compound, symmetry, system, method, result
AgCuHgSnTe4, "I-4, tetragonal", "ε_[100] = +1.5%, uniaxial", SevenNet-0 (machine-learned potential), "energy relative to the unstrained cell 0.391 meV/atom; uniaxial stress, positive in tension 0.252 GPa"
LaPdSi2, "Cmcm, orthorhombic", +1.5% equibiaxial strain in (001), HISS+SOC, "energy relative to the unstrained cell 4.933 meV/atom; mean in-plane stress, positive in tension 2.726 GPa"
scheelite-type SmAsO4, -, "(001)-plane biaxial strain: +1.6%, cell clamped out of plane", PET-OMat-S (machine-learned potential), "energy relative to the unstrained cell 6.756 meV/atom; mean in-plane stress, positive in tension 5.122 GPa"
PdNi2B, "Cmcm, orthorhombic", +0.5% equibiaxial strain in (001), MACE-MPA-0 (machine-learned potential), "energy relative to the unstrained cell 0.409 meV/atom; mean in-plane stress, positive in tension 1.232 GPa"